Computed values

At the PBEsol at r2SCAN's lattice level, the N–vacancy complex (N$_{\mathrm{As}}$–v$_{\mathrm{Ga}}$) in GaAs (gallium arsenide) (trigonal C_3v center, charge q = -1) (remark: the ground state's spin is unsure; the cell may be too small) shows an average distance between the defect N and its 3 neighbouring Ga atoms in a supercell of 64 lattice sites sampled at a single k-point of 1.924 Å.